| crystal | symmetry | system | theory | m_Cr at the fault-plane nearest site [μB] | magnetic moment of Cr far from the fault [μB] |
|---|---|---|---|---|---|
| Ta | Im-3m | Cr replacing Ta at the peak of the γ-surface path for a 1/2[1-11] displacement on (110) | r²SCAN | 2.41 | 2.48 |